Calculated properties

| compound | symmetry | system | functional | remark | result |
|---|---|---|---|---|---|
| Bi12SnO20 | I23 | O vacancy, 8c site (0.19, 0.19, 0.19) | r2SCAN with HSE06 band edges | further charges may be stable | ε(0/2+) − E_v 2.46 eV; E_c − ε(0/2+) 1.06 eV |
| Cu2Al2Te3Se | C2 | N-on-Te substitution, 4c site (0.25, 0.74, 0.76) | r2SCAN+rVV10 with HSE06 band edges | - | acceptor ionization energy (−/0) 0.06 eV; E_c − ε(−/0) 1.99 eV |